Computed values

[HSE06 on r2SCAN geometries] amorphous Ga-Zn oxide (Ga:Zn = 1:5), O atom (bonded to 4 Zn; 3.07 Å from the defect) (the higher in coupling of 2 such) at interstitial H (charge -1; as H on metal; nearest metals Zn at 1.6 Å, Zn at 1.7 Å, Zn at 2.8 Å, Zn at 3.1 Å and Zn at 3.2 Å) (remark: such values missed their lab check; a learned potential made the glass; usually not the lowest form at this charge; includes a lasting rearrangement of the glass): ¹⁷O quadrupole coupling constant (C_Q) = -1.80 MHz
[HSE06 on r2SCAN geometries] a-GaZnO (Ga:Zn = 1:1), O atom (bonded to 1 Ga and 2 Zn; 3.67 Å from the defect) at an O vacancy (charge +2; the missing O was bonded to 4 Zn; nearest metals Zn at 1.8 Å, Zn at 2.1 Å, Zn at 2.4 Å, Zn at 2.5 Å and Ga at 3.0 Å) (remark: such values missed their lab check; a learned potential made the glass): ¹⁷O quadrupole coupling constant (C_Q) = 3.78 MHz
[LAK on r2SCAN geometries] a-InGaZnO (In:Ga:Zn = 2:3:1), O atom (bonded to 3 Ga; 3.10 Å from the defect) at an O vacancy holding two H (charge +2; as one H on metal and a hydroxyl; the missing O was bonded to 1 In and 2 Ga; nearest metals Ga at 1.8 Å, In at 2.2 Å, Ga at 2.5 Å, Ga at 3.4 Å and Ga at 3.8 Å) (remark: such values missed their lab check; a learned potential made the glass): ¹⁷O quadrupole coupling constant (C_Q) = 5.14 MHz
[LAK on r2SCAN geometries] a-InZnO (In:Zn = 1:2), O atom (of a hydroxyl; neighbours Zn at 1.99 Å (which has 4 O), Zn at 2.14 Å (5 O), In at 2.39 Å (6 O); H at 0.975 Å; 0.97 Å from the defect) at interstitial H (charge -1; as a hydroxyl; nearest metals Zn at 2.4 Å, In at 2.5 Å, Zn at 2.6 Å, In at 2.7 Å and Zn at 2.7 Å) (remark: such values missed their lab check; a learned potential made the glass; it may ionize in a larger cell; metals trap two of the electrons, and in HSE06 such forms are almost never as stable as charge +1): ¹⁷O quadrupole coupling constant (C_Q) = -6.76 MHz, electric-field-gradient (EFG) asymmetry η = 0.15
[HSE06 on r2SCAN geometries] a-GaZnO (Ga:Zn = 1:2), O atom (bonded to 1 Ga and 3 Zn; 3.94 Å from the defect) at interstitial H (charge -1; as a hydroxyl; nearest metals Ga at 2.3 Å, Ga at 2.5 Å, Ga at 2.5 Å, Zn at 3.0 Å and Zn at 3.5 Å) (remark: such values missed their lab check; a learned potential made the glass; metals trap two of the electrons, and in HSE06 such forms are almost never as stable as charge +1): ¹⁷O quadrupole coupling constant (C_Q) = -2.82 MHz
[LAK on r2SCAN geometries] a-InGaZnO (In:Ga:Zn = 4:1:1), O atom (bonded to 3 In; 2.58 Å from the defect) at interstitial H (charge -1; as H on metal; nearest metals In at 1.9 Å, In at 2.0 Å, In at 2.7 Å, In at 2.9 Å and In at 3.5 Å) (remark: such values missed their lab check; a learned potential made the glass; usually not the lowest form at this charge): ¹⁷O quadrupole coupling constant (C_Q) = 5.05 MHz
[r2SCAN with semicore states] amorphous In-Zn oxide (In:Zn = 1:3), O atom (bonded to 4 Zn at 1.89 to 2.03 Å), defect-free, quenched sample 5 (remark: such values missed their lab check; a learned potential made the glass): ¹⁷O quadrupole coupling constant (C_Q) = 2.30 MHz
[r2SCAN with semicore states] a-InGaZnO (In:Ga:Zn = 5:1:3), O atom (bonded to 4 In and 1 Zn at 2.17 to 2.51 Å), defect-free, quenched sample 5 (remark: such values missed their lab check; a learned potential made the glass; the sign means little, as η is near 1): ¹⁷O quadrupole coupling constant (C_Q) = -1.57 MHz
[DFT (r2SCAN)] glassy InGaZnO4, O atom (bonded to 3 In and 1 Zn; 3.48 Å from the defect) at an O vacancy holding one H (charge -1; as H on metal; the missing O was bonded to 1 Ga and 3 Zn; nearest metals Zn at 1.6 Å, Zn at 1.8 Å, Ga at 1.9 Å, Zn at 2.0 Å and In at 3.4 Å) (remark: such values missed their lab check; a learned potential made the glass; metals trap two of the electrons, and in HSE06 such forms are almost never as stable as charge +1): ¹⁷O quadrupole coupling constant (C_Q) = -3.08 MHz, electric-field-gradient (EFG) asymmetry η = 0.30
[LAK on r2SCAN geometries] amorphous In-Ga-Zn oxide (In:Ga:Zn = 5:1:6), O atom (bonded to 2 In and 2 Zn at 2.02 to 2.30 Å), defect-free, quenched sample 5 (remark: such values missed their lab check; a learned potential made the glass): ¹⁷O quadrupole coupling constant (C_Q) = -2.29 MHz
[LAK on r2SCAN geometries] a-InZnO (In:Zn = 2:1), O atom (bonded to 4 In; 3.43 Å from the defect) at interstitial H (charge +1; as a hydroxyl; nearest metals Zn at 2.3 Å, In at 2.6 Å, In at 2.7 Å, In at 2.8 Å and In at 3.0 Å) (remark: such values missed their lab check; a learned potential made the glass; the sign means little, as η is near 1): ¹⁷O quadrupole coupling constant (C_Q) = -1.00 MHz
[DFT (r2SCAN)] amorphous Ga-Zn oxide (Ga:Zn = 5:1), O atom (bonded to 2 Ga and 1 Zn; 3.49 Å from the defect) at an O vacancy (charge 0; the missing O was bonded to 2 Ga and 1 Zn; nearest metals Ga at 1.2 Å, Ga at 1.6 Å, Zn at 2.5 Å, Ga at 3.1 Å and Ga at 3.3 Å) (remark: such values missed their lab check; a learned potential made the glass): ¹⁷O quadrupole coupling constant (C_Q) = 5.59 MHz, electric-field-gradient (EFG) asymmetry η = 0.31
[r2SCAN with semicore states] a-InGaO (In:Ga = 2:1), O atom (bonded to 4 In at 2.16 to 2.34 Å), defect-free, quenched sample 8 (remark: such values missed their lab check; a learned potential made the glass): ¹⁷O quadrupole coupling constant (C_Q) = 1.49 MHz
[HSE06 on r2SCAN geometries] a-InZnO (In:Zn = 5:1), O atom (bonded to 4 In; 2.78 Å from the defect) at an O vacancy holding two H (charge +2; as one H on metal and a hydroxyl; the missing O was bonded to 3 In; nearest metals In at 2.0 Å, In at 2.1 Å, In at 2.3 Å, Zn at 3.4 Å and In at 3.6 Å) (remark: such values missed their lab check; a learned potential made the glass): ¹⁷O quadrupole coupling constant (C_Q) = -2.64 MHz
[LAK on r2SCAN geometries] a-InGaZnO (In:Ga:Zn = 2:1:3), O atom (bonded to 1 In and 3 Zn; 3.44 Å from the defect) at an O vacancy (charge +2; the missing O was bonded to 2 In and 2 Zn; nearest metals In at 2.4 Å, In at 2.4 Å, Zn at 2.6 Å, Zn at 3.4 Å and Zn at 3.5 Å) (remark: such values missed their lab check; a learned potential made the glass): ¹⁷O quadrupole coupling constant (C_Q) = 2.82 MHz
[LAK on r2SCAN geometries] amorphous Ga-Zn oxide (Ga:Zn = 2:1), O atom (bonded to 2 Ga and 1 Zn at 1.83 to 1.94 Å) (the lower in coupling of 2 such), defect-free, quenched sample 4 (remark: such values missed their lab check; a learned potential made the glass): ¹⁷O quadrupole coupling constant (C_Q) = 4.59 MHz
[HSE06 on r2SCAN geometries] a-InGaZnO (In:Ga:Zn = 1:1:2), O atom (neighbours Ga at 1.91 Å (which has 4 O), Zn at 1.94 Å (4 O), Zn at 1.99 Å (3 O), Zn at 2.13 Å (4 O); 2.28 Å from the defect) at an O vacancy (charge +2; the missing O was bonded to 1 Ga and 3 Zn; nearest metals Zn at 2.2 Å, Zn at 2.3 Å, Zn at 2.3 Å, Ga at 2.7 Å and Zn at 3.2 Å) (remark: such values missed their lab check; a learned potential made the glass; the sign means little, as η is near 1): ¹⁷O quadrupole coupling constant (C_Q) = 2.14 MHz, electric-field-gradient (EFG) asymmetry η = 0.84
[LAK on r2SCAN geometries] a-InGaZnO (In:Ga:Zn = 3:1:1), O atom (bonded to 3 In and 1 Zn; 3.80 Å from the defect) at an O vacancy (charge 0; the missing O was bonded to 2 In and 2 Zn; nearest metals Zn at 1.6 Å, Zn at 1.8 Å, In at 1.8 Å, In at 2.5 Å and Zn at 3.7 Å) (remark: such values missed their lab check; a learned potential made the glass): ¹⁷O quadrupole coupling constant (C_Q) = -1.47 MHz
[HSE06 on r2SCAN geometries] a-InGaO (In:Ga = 1:5), O atom (bonded to 3 Ga; 2.68 Å from the defect) at an O vacancy with two H 3.9 and 4.1 Å away (charge 0; as two H on metals; the missing O was bonded to 3 Ga; the metals nearest to the vacant site are Ga at 2.1 Å, Ga at 2.1 Å, Ga at 2.8 Å, Ga at 2.9 Å and Ga at 2.9 Å) (remark: such values missed their lab check; a learned potential made the glass; includes a lasting rearrangement of the glass): ¹⁷O quadrupole coupling constant (C_Q) = 5.87 MHz
[LAK on r2SCAN geometries] a-InGaO (In:Ga = 1:1), O atom (bonded to 1 In and 2 Ga; 3.74 Å from the defect) at interstitial H (charge +1; as a hydroxyl; nearest metals Ga at 2.4 Å, Ga at 2.5 Å, In at 2.6 Å, In at 2.6 Å and In at 2.7 Å) (remark: such values missed their lab check; a learned potential made the glass): ¹⁷O quadrupole coupling constant (C_Q) = 5.19 MHz
[LAK on r2SCAN geometries] a-InGaZnO (In:Ga:Zn = 3:1:2), O atom (bonded to 1 In, 1 Ga and 1 Zn; 2.15 Å from the defect) at interstitial H (charge +1; as a hydroxyl; nearest metals Zn at 2.4 Å, In at 2.5 Å, Zn at 2.7 Å, In at 2.8 Å and Ga at 2.8 Å) (remark: such values missed their lab check; a learned potential made the glass; the sign means little, as η is near 1): ¹⁷O quadrupole coupling constant (C_Q) = -3.58 MHz
[LAK on r2SCAN geometries] a-InGaZnO (In:Ga:Zn = 1:4:1), O atom (neighbours Ga at 1.91 Å (which has 5 O), In at 2.06 Å (5 O), In at 2.15 Å (5 O); 3.54 Å from the defect) at an O vacancy (charge 0; the missing O was bonded to 1 In, 2 Ga and 1 Zn; nearest metals Ga at 1.5 Å, Zn at 1.8 Å, In at 2.3 Å, Ga at 2.8 Å and Zn at 3.1 Å) (remark: such values missed their lab check; a learned potential made the glass; the sign means little, as η is near 1): ¹⁷O quadrupole coupling constant (C_Q) = -3.47 MHz, electric-field-gradient (EFG) asymmetry η = 0.86
[LAK on r2SCAN geometries] a-InZnO (In:Zn = 1:1), O atom (bonded to 2 In and 1 Zn at 1.99 to 2.14 Å), defect-free, quenched sample 5 (remark: such values missed their lab check; a learned potential made the glass): ¹⁷O quadrupole coupling constant (C_Q) = 4.57 MHz
[DFT (r2SCAN)] amorphous In-Ga-Zn oxide (In:Ga:Zn = 3:2:1), O atom (bonded to 3 In; 2.95 Å from the defect) at an O vacancy holding one H (charge +1; as H on metal; the missing O was bonded to 1 In, 2 Ga and 1 Zn; nearest metals Ga at 1.9 Å, In at 2.4 Å, Zn at 2.5 Å, Ga at 2.6 Å and Ga at 3.5 Å) (remark: such values missed their lab check; a learned potential made the glass): ¹⁷O quadrupole coupling constant (C_Q) = 5.09 MHz, electric-field-gradient (EFG) asymmetry η = 0.80